1. an isolated pair of neutral Cl and Fe atoms, lowest electronic state found, head-on collision, by centre-of-mass energy: scalar-relativistic r2SCAN (remark: not checked against measurements) distance of closest approach (at 1000 eV) 0.475 Å, distance of closest approach (at 3000 eV) 0.3183 Å
2. LaCu2Si2 in I4/mmm, r2SCAN structure: PBEsol + Boltzmann transport with a constant relaxation time (remark: the same calculation in r2SCAN missed its lab check on Hall coefficients for a constant mean free path) ordinary weak-field Hall coefficient at 295 K (negative if electron-like) (field along a) 3.24 ×10⁻¹⁰ m³/C, ordinary weak-field Hall coefficient at 295 K (negative if electron-like) (field along c) 1.23 ×10⁻¹⁰ m³/C, ordinary weak-field Hall coefficient at 295 K (negative if electron-like) (averaged over directions) 2.57 ×10⁻¹⁰ m³/C
3. (1,5-cyclooctadiene)(ethylcyclopentadienyl)iridium adsorbed on α-cristobalite SiO2(101) with 4.9 single silanols per nm², molecular adsorbate, areal density 0.61 nm⁻²: r2SCAN+rVV10 shortest nonbonded distance from adsorbate Ir to surface H 2.48 Å, largest change in Ir-C bond length on adsorption 0.043 Å
4. dissociative electron attachment to gas-phase HC3N producing C2H⁻ and CN, parent molecule: cyanoacetylene: B2GP-PLYP-D3(BJ)//ωB97X-D3(BJ) (remark: not checked against measurements) thermochemical threshold energy at 0 K 3.83 eV